orthorhombic LaAlGe₂ (space group Cmcm), (001) surface, t_film = 4.7 Å; BEEF-vdW; workfunction 4.15 eV
orthorhombic Gd₂S₃ (space group Pnma), arsenic on the sulfur site (site 3 of 3), 1-in-24 replacement; hybrid DFT (HSE06); calculated maximum gap around the Fermi energy 0.720 eV; calculated ε(lowest unoccupied) − ε(highest occupied) 0.720 eV; net spin magnetisation per cell 113 μ_B; largest atomic spin magnetic moment 7.069 μ_B; vs measured: undoped Gd2S3 (phase not stated): band gap = 2.55 eV
rhombohedral InBi₂Te₄ (space group R3̄m), neutral tellurium-on-indium antisite defect, 28-atom cell, μi = μi(pure element); HSE06+D3(BJ) (remark: doubtful: it includes the strain energy of another functional's geometry); formation energy E_f 1.38 eV
hexagonal La₂PdAgGe₂ (space group P6̄m2); hybrid DFT (HSE06); density of electronic states g(E) within roughly 0.4 eV on either side of the Fermi level 0.469 states/eV per atom
rock-salt InAs (space group Fm3̄m), silicon on the arsenic site, 1-in-16 replacement; hybrid DFT (HSE06); density of electronic states g(E) within roughly 0.4 eV on either side of the Fermi level 0.475 states/eV per atom
tetragonal Ru₄Pt₂CoNiAl₈ (space group I4/mmm); DFT-LDA; density of electronic states g(E) within roughly 0.4 eV on either side of the Fermi level 0.401 states/eV per atom; spin polarization near the Fermi level -2.59 %; largest atomic spin magnetic moment 0.341 μ_B
HfZrVTe4Se2 (space group P1); r²SCAN+D3(BJ); avg. distance from Se to its 3 NNs 2.629 Å
hexagonal SrPdSb (space group P6₃/mmc), neutral interstitial antimony, periodic cell with 24 atoms; DFT (r2SCAN); largest displacement of a host atom 1.565 Å
rhombohedral ordered YGa₁.₅Al₁.₅ (space group R3̄m); DFT (PBEsol); density of electronic states g(E) within roughly 0.4 eV on either side of the Fermi level 0.359 states/eV per atom; polycrystalline shear modulus in the Voigt-Reuss-Hill approximation 43.41 GPa; aggregate Young's modulus Y (VRH) 109.1 GPa; single-crystal elastic constant C11 114.6 GPa; single-crystal elastic constant C12 50.06 GPa; single-crystal elastic constant C13 51.07 GPa
PtPd6Au (space group P4/mmm), neutral Pd vacancy (next to 2 Au, 8 Pd and 2 Pt), 32-atom cell; DFT (r2SCAN); average outward breathing displacement of the defect's nearest neighbours -0.053 Å; largest displacement of a host atom 0.086 Å
monoclinic Sc₆BiSe₃ (space group P2₁/m), (010) surface, t_film = 5.8 Å; DFT (PBEsol); density of electronic states g(E) within roughly 0.2 eV on either side of the Fermi level 1.127 states/eV per atom
orthorhombic TiTaRu₂ (space group Cmmm), niobium on the titanium site (site 2 of 2), 1-in-6 replacement; SCAN+rVV10; density of electronic states g(E) within roughly 0.4 eV on either side of the Fermi level 0.833 states/eV per atom